Calculated properties

When Sc6NbTe7I7 [R32] is calculated with r2SCAN+D4, the ρ is 4.82 g/cm^3 and the formation energy with respect to competing phases is 92 meV atom⁻¹.

We ran r²SCAN on Hf2CuAu2 [I4/mmm] and found that its ρ is 15.21 g/cm^3, its formation energy with respect to competing phases is 59 meV atom⁻¹, its cohesive energy is 5.13 eV per atom and its DOS at the Fermi level is 0.39 per eV per atom.

We ran r²SCAN on Mo4GaB4 [Immm] and found that its ρ is 8.54 g/cm^3, its cohesive energy is 5.97 eV per atom and its DOS at the Fermi level is 0.328 per eV per atom.

When IrTi₆Si [Pm3̄] is calculated with r²SCAN, the ρ is 6.74 g/cm^3, the formation energy with respect to competing phases is 46 meV atom⁻¹, the cohesive energy is 5.52 eV per atom and the DOS at the Fermi level is 1.04 per eV per atom.

When Al₄Ga₂Zn₃Se₁₂ [C2] is calculated with r2SCAN+rVV10, the ρ is 4.63 g/cm^3, the formation energy with respect to competing phases is 23 meV atom⁻¹ and the cohesive energy is 3.67 eV per atom.

When W₄Sc₉O₂₆ [C2/m] is calculated with r2SCAN+U, the ρ is 5.65 g/cm^3 and the formation energy with respect to competing phases is 52 meV atom⁻¹.

We ran r2SCAN+rVV10 on VBa₃Se₅ [P3̄c1] and found that its ρ is 5.74 g/cm^3, its formation energy with respect to competing phases is 7 meV atom⁻¹ and its cohesive energy is 4.68 eV per atom.

When CuPdSi2O6 [Pmma] is calculated with r2SCAN+U+rVV10, the ρ is 4.56 g/cm^3 and the formation energy with respect to competing phases is 134 meV atom⁻¹.